Calculated properties

According to HSE06 hybrid DFT, Se substituting for S (site 2 of 3) in Cr5S8 (C2/m) (1 in 16) (remark: not the ground state) has a density of states within about 0.4 eV of the Fermi energy of 0.127 states/eV per atom, a spin polarization around the Fermi energy of 84.99 %, a cell spin magnetic moment of 28 Bohr magnetons and a largest atomic spin magnetic moment of 3.026 Bohr magnetons.